| Formula | Space group | System | Functional | Remark | Result |
|---|---|---|---|---|---|
| TaSi3C4 | Amm2 | at 12 gigapascals | HSE06 | - | density of states N(E) averaged over approximately EF ± 0.2 eV 0.184 states/eV per atom |
| Ti5Ir4Al | P4/mmm | - | PET-OMat-S (machine-learned potential) | without LO-TO splitting | maximum zone-center phonon frequency (no LO-TO splitting) 316 cm^-1 |